PBEsol ΔSCF on HSE06 geometries run on Al2O3/GaAs(001) stack (As-terminated substrate), As atom (bonded to 1 Al at 2.38 Å, 1 As at 2.48 Å and 2 Ga at 2.48 to 2.53 Å; 2.5 Å from the defect's centre; 1.4 Å into the GaAs from the interface) at an As dangling bond (backed by two Ga and one As) (charge -1; 1.2 Å into the GaAs from the interface) in a stack (remark: atoms' shifts narrowly missed their lab check; one small model of the interface) finished: As 3d XPS peak shift towards higher binding energy from the mean peak position inside defect-free GaAs = -0.09 eV, initial-state contribution to the As 3d core-level shift relative to the mean line position inside defect-free GaAs = -0.19 eV, screening contribution to the As 3d core-level shift, referenced to the average inside the GaAs without the defect = 0.10 eV
PBEsol ΔSCF on r²SCAN geometries run on 4H-silicon carbide, Sc_{Si}-As_{Si} complex, 4H polytype, charge 0, on the Si site with 4 C at 1.89 to 1.90 Å and the Si site with 4 C at 1.88 to 1.89 Å, atom: As with 4 C at 1.88 to 1.94 Å, part of the defect (remark: such values missed their lab check) finished: As 3d binding energy minus that of arsenic substituting for silicon in charge state +1 = -0.45 eV
HSE06 ΔSCF on r²SCAN geometries run on wurtzite GaN (space group P63mc), As on N's site next to a vacancy of Ga, charge -3, atom: As with 3 Ga at 2.32 to 2.33 Å and 3 N at 2.88 to 2.92 Å, part of the defect (remark: such values missed their lab check) finished: As 3d binding energy minus that of arsenic substituting for gallium in charge state +2 = -6.84 eV
PBEsol ΔSCF on r²SCAN geometries run on aluminum arsenide, H_{i}-V_{As} complex, charge -2, atom: As with 4 Al at 2.44 to 2.91 Å, 2.2 Å from the defect (remark: such values missed their lab check; one k-point can split like atoms by about 0.3 eV) finished: As 3d binding energy shift with respect to the pristine bulk = -0.97 eV
PBEsol ΔSCF on r²SCAN geometries run on CuAu-type In0.5Ga0.5As, V_{Ga}-S_{As} complex, In and Ga in alternate (001) planes (the real alloy is mostly random), charge -2, atom: As with 1 Ga at 2.43 Å and 2 In at 2.59 Å, 2.2 Å from the defect (remark: such values missed their lab check; one k-point can split like atoms by about 0.3 eV) finished: As 3d binding energy shift with respect to the pristine bulk = -0.91 eV
PBEsol ΔSCF on HSE06 geometries run on pseudomorphic Al0.25Ga0.75As on GaAs(001), As atom (bonded to 1 Al at 2.43 Å and 3 Ga at 2.45 to 2.46 Å; 4.0 Å from the defect's centre; 4.9 Å into the Al0.25Ga0.75As from the interface) at Ga on As's site (charge 0; spin moment 2 μB; 4.9 Å into the Al0.25Ga0.75As from the interface) in a stack (remark: atoms' shifts narrowly missed their lab check; one small model of the interface; the alloy is an ordered stand-in; the mean of any spin-split line) finished: ΔEB(As 3d) relative to the same atom in the defect-free system = -0.18 eV
HSE06 ΔSCF on r²SCAN geometries run on gallium arsenide, Bi_{Ga}, charge +2, atom: As with 3 Ga at 2.48 Å and 1 Bi at 2.70 Å, 2.7 Å from the defect (remark: such values missed their lab check; one k-point can split like atoms by about 0.3 eV) finished: As 3d binding energy shift with respect to the pristine bulk = 0.94 eV
HSE06 ΔSCF run on Al2O3/In0.5Ga0.5As(001) stack (As-terminated substrate), As atom (bonded to 1 Ga at 2.48 Å, 1 As at 2.48 Å and 1 In at 2.63 Å; 1.4 Å from the defect's centre; 1.0 Å into the In0.5Ga0.5As from the interface) at an As dangling bond (backed by one As, one Ga and one In) with added F (charge -2; at the interface) in a stack (remark: atoms' shifts narrowly missed their lab check; one small model of the interface; the alloy is an ordered stand-in; the passivant doesn't stay bonded at the defect; the defect has rebonded away from its first site) finished: ΔEB(As 3d) relative to the same atom in the defect-free system = -1.51 eV